Calculated properties

With DFT (r2SCAN), we obtain for Ti30YC31 [R-3] a density of 4.93 g/cm³, an energy above competing phases of 38 meV/atom, a cohesive energy of 7.07 eV/atom and a states at Fermi level of 0.13 per eV per atom.